DFT results

compound  space group  functional  result
IrSr₂(111)  Fm-3m  DFT-PBE  electron work function 2.4 eV
GeLiRu  P4/nmm  DFT-PBEsol  formation energy per atom -0.2 eV per atom